amorphous Si3N4 with 4.3 NH2 and 4.3 NH per nm², etch step (*N)2Si(OH)2 + H2O(g) → (*N)Si(OH)3 + *NH (H2O breaking the Si-N back bond; once the site has reacted with 1 H2O), at the Si that starts bonded to O at 1.65, O at 1.66, N at 1.74 and N at 1.74 Å, whose 1.74 Å bond breaks, 1.16 nm² cell; RPBE//r²SCAN+rVV10 (remark: r2SCAN+rVV10 missed its lab check on barriers; its edge-sharing tetrahedra may be unusually reactive; one patch of a glass that a learned potential made; one site of one small amorphous model; the surface is metastable, as it has a lower form); ΔE‡ relative to the adsorbed reactants: 1.44 eV; TS energy relative to isolated reactants: 1.25 eV; reverse barrier: 1.29 eV
clean m-ZrO2(-111), etch step NF3(g) → 2 F (each on 1 Zr) + F (on 2 Zr) + N (on 1 O), which forms NO, with the surface's Zr-O and Zr-O parted, where the NO is held as a cation (NF3 breaking its N-F bond), 1.33 nm² surface cell; HSE06-D3(BJ)//r²SCAN+rVV10 (remark: not checked against measurements); intrinsic barrier from the adsorbed state: 0.63 eV; transition state energy with respect to the separated reactants: 0.25 eV; reverse barrier: 5.36 eV; overall barrier (largest rise from any state to a later one): 0.63 eV
hydroxylated α-Al2O3(0001), with 15.3 bridging OH per nm², reaction O-H* + SiF4 → O-SiF3* + HF (first ligand exchange), 1.37 nm² cell; r²SCAN+rVV10 (remark: this method missed its lab check on barriers; a lower path may exist); barrier height ΔE‡ referenced to the adsorbed reactant state: 0.38 eV; TS energy relative to isolated reactants: -0.49 eV; reverse barrier (from the adsorbed state): 0.41 eV; overall activation energy (maximum energy increase from any state to any later state, including desorption): 0.83 eV
amorphous SiO2 surface with 1.4 free OH/nm², etch step (*O)SiF3 + H2O(g) → *OH + SiF3(OH)(g) (H2O breaking the last Si-O back bond; once the site has reacted with 2 HF), at the Si atom initially coordinated to three F at 1.56, 1.57 and 1.58 Å and one O at 1.59 Å, breaking the 1.59 Å bond, 1.45 nm² supercell; rev-vdW-DF2//r²SCAN+rVV10 (remark: r2SCAN+rVV10 missed its lab check on barriers; a higher saddle may lie on the way; one patch of a glass that a learned potential made; one site of one small amorphous model; the surface is metastable, as it has a lower form); ΔE‡ relative to the adsorbed reactants: 0.97 eV; TS energy relative to isolated reactants: 0.42 eV; E(TS) − E(adsorbed products): 0.78 eV
hydroxylated β-Ga2O3(010), with 5.8 terminal OH and 5.8 bridging OH per nm², etch step *Ga + *OH + HF(g) + NH3(g) → *Ga-F + H2O(g) + NH3(g) (HF turning OH into H2O, with NH3 as the proton's relay), 1.37 nm² cell; RPBE//r²SCAN+rVV10 (remark: not checked against measurements; a barrierless path may exist; a better way to the gas may need less; a higher saddle may lie on the way; no saddle was found); activation energy E_a referenced to the path's starting point: 1.00 eV; overall activation energy (maximum energy rise from any state to any later state, desorption included): 1.03 eV
GaN(10-10), with one NH2 on each top Ga and one H on each top N, reaction NH2* + H2O2 → OOH* + NH3 (surface group's replacement), 0.99 nm² cell; HSE06-D3(BJ)//r²SCAN+rVV10 (remark: not checked against measurements); barrier height ΔE‡ referenced to the adsorbed reactant state: 0.92 eV; TS energy relative to isolated reactants: 0.08 eV; activation energy of the back reaction from an intermediate: 0.31 eV
OH-functionalized amorphous Ta2O5 (4.7 groups/nm²), reaction O-TiCl3* + H2O → O-TiCl2(OH)* + HCl (co-reactant's ligand exchange; following O-H* + TiCl4 → O-TiCl3* + HCl; the grafted Ti is bonded to two O and one OH of the surface), 1.27 nm² supercell; RPBE//r²SCAN+rVV10 (remark: r2SCAN+rVV10 missed its lab check on barriers; a higher saddle may lie on the way; one patch of a glass that a learned potential made; the barrier may be largely the molecule's release from another site); barrier height ΔE‡ referenced to the adsorbed reactant state: 0.71 eV; TS energy relative to isolated reactants: 0.34 eV; activation energy of the back reaction from an intermediate: 0.35 eV; overall activation energy (maximum energy increase from any state to any later state, including desorption): 0.71 eV
Si(100)-2×1 fully terminated by H–Si–Si–H dimers, reaction Si-H* + Si(NMe2)4 → Si-Si(NMe2)3* + HNMe2 (ligand exchange on a hydrogen-ended surface), 1.18 nm² supercell; HSE06-D3(BJ)//r²SCAN+rVV10 (remark: not checked against measurements; a higher saddle may lie on the way; the saddle covers only part of the step); barrier height ΔE‡ referenced to the adsorbed reactant state: 1.79 eV; TS energy relative to isolated reactants: 1.09 eV; E(TS) − E(adsorbed products): 1.65 eV; overall activation energy (maximum energy increase from any state to any later state, including desorption): 1.79 eV
bare (110)-oriented In0.5Ga0.5As substrate, etch step CH3Cl(g) → CH3 (on 1 As) + Cl (on 1 In) (CH3Cl breaking its C-Cl bond), 1.46 nm² surface cell; RPBE//r²SCAN+rVV10 (remark: not checked against measurements; the alloy is an ordered stand-in); ΔE‡ relative to the adsorbed reactants: 0.77 eV; TS energy relative to isolated reactants: 0.80 eV; reverse barrier: 1.52 eV; overall energy barrier (largest rise from any state to a later one): 0.80 eV
InAs (110) surface, no adsorbates, etch step SF4(g) → 2 F (each on 1 In) + SF2 (on 1 As) (SF4 breaking its S-F bond), 1.57 nm² surface cell; RPBE//r²SCAN+rVV10 (remark: not checked against measurements; the saddle may be that of another motion); energy barrier from the start of the reaction path: 0.24 eV; transition state energy with respect to the separated reactants: 0.24 eV; reverse barrier: 0.97 eV
BaF2 (111) surface, ligand transfer F* + Hacac → acac* + HF, which hands acac to a top Ba atom (originally bonded to 7 F), 1.48 nm² surface cell; HSE06-D3(BJ)//r²SCAN+rVV10 (remark: r2SCAN+rVV10 missed its lab check on barriers; a lower path may exist); intrinsic barrier from the adsorbed state: 0.84 eV; transition state energy with respect to the separated reactants: -0.06 eV; reverse reaction barrier with the products still adsorbed: 0.51 eV; overall energy barrier, desorption included (largest energy rise from any state to any later state): 1.10 eV
clean (101) surface of TiO2 (anatase, I4_1/amd), etch step F2(g) → F (on 1 O) + F (on 1 Ti) (F2 breaking its F-F bond), 1.16 nm² surface cell; RPBE//r²SCAN+rVV10 (remark: not checked against measurements); ΔE‡ relative to the adsorbed reactants: 0.08 eV; TS energy relative to isolated reactants: 0.19 eV; reverse barrier: 1.73 eV; overall energy barrier (largest rise from any state to a later one): 0.19 eV